First-principles data

HSE06@PBE run on ZnMgO2 (010) (Pmmn, orthorhombic), 4.2 Å thick film finished: theoretical band-gap energy = 3.8 eV; vs experiment: Mg0.5Zn0.5O (alloy): band gap = 4.5 eV (film, metastable solid solution)
HSE03 run on MgGeN2 (R-3m), (10-10) surface, 5.1 Å film (remark: doubtful: the step to a band edge, which was taken from another method's bands, may not hold here) finished: workfunction = 3.5 eV